Simulation summary

Q: What does MS2 give for francium rubidium silver antimonide (FrRb2Ag3Sb2) (R-3m)?
A: The CBM effective mass is 0.30 m0.

Task: estimate the r²SCAN result for Hf6N2O (P-31m).
Answer: lattice parameter a 5.575 Å, c 5.110 Å, crystal density 13.46 g/cm3, average nearest-neighbor distance 2.243 Å, shortest Hf–neighbor distance in the first coordination shell 2.238 Å and d_max from Hf to its first coordination shell 2.278 Å

Task: estimate the r²SCAN result for ordered Mg0.5Zn0.5Te (R3m).
Answer: orientation-averaged phonon thermal conductivity at 300 K 9.675 W/m·K, lattice thermal conductivity perpendicular to the c axis at 300 K 9.900 W/m·K, phonon thermal conductivity along the c-axis at 300 K 9.226 W/m·K and directionally averaged lattice thermal conductivity at 300 K without isotope scattering 10.07 W/m·K

Q: What does MS-B86bl give for ZrTi3Sb2P2 (P3m1)?
A: The ΔHf is -0.99 eV atom⁻¹.

Q: What does PBEsol give for ordered In0.6Ga0.4Sb (R3m)?
A: The average DOS within approximately ±0.2 eV of the Fermi level is 0.045 states/eV per atom, the G_Hill is 23.11 GPa, the polycrystalline Young's modulus (Hill) is 59.28 GPa, the elastic stiffness constant C11 is 78.81 GPa, the elastic stiffness constant C12 is 29.94 GPa and the elastic stiffness constant C13 is 25.89 GPa.

Task: estimate the HSE06 result for Cs2PtS2 (Immm).
Answer: calculated electronic band gap 2.34 eV

Q: What does PET-MAD-S 1.6+D3(BJ) (machine-learned potential) give for ordered Ga0.8Al0.2N (R3m)?
A: The volume per atom is 11.1 Å3/atom.

Q: What does LAK give for MgLa2SiO6 (I4/m) (remark: doubtful: it includes the strain energy of another functional's geometry)?
A: The ΔHf is -3.47 eV atom⁻¹.